crystal  space group  case  functional  result  measured
MoTaCl₇  P4₂/mmc, No. 131  -  PBE, unrelaxed  PBE average altermagnetic splitting 0.236 eV; max. AM spin splitting (DFT-PBE) 0.76 eV; PBE current spin polarization along the optimal direction 67 %; largest on-site moment m_max in GGA-PBE 1.56 μ_B  -
ZnAu₂Sr₂As  Pmma, No. 51  -  r²SCAN  shear modulus 25 GPa; tensile modulus 66 GPa  -
Cd₂Li₂O₃  C2/m, No. 12  -  GW (G₀W₀@r2SCAN)  calculated bandgap energy 1.91 eV  -
Ra3CoO4  C2/c  -  r2SCAN+U  E_form -2.31 eV atom⁻¹  -
TiLi₄S₄  Fmm2, No. 42  non-spin-polarized  r2SCAN+rVV10  calculated minimum direct energy gap 2.66 eV  -
tetragonal Fe₂CuO₄  I4₁/amd, No. 141  -  r2SCAN+U  density ρ 5.36 g/cm3; decomposition energy (negative if stable) 99 meV/atom; DOS at the Fermi level 0.05 per eV per atom  Fe2CuO4 (spinel): density 5.35 g/cm³ (X-ray density)
Zr₅LiSb₃  P6₃/mcm, No. 193  -  GGA-PBE  density ρ 7.25 g/cm3; decomposition energy (negative if stable) 67 meV/atom; E_coh per atom 5.11 eV atom⁻¹; DOS at the Fermi level 0.68 per eV per atom  -
GaV₃N  Cmcm, No. 63  non-spin-polarized  r²SCAN  bulk modulus B0 203 GPa  -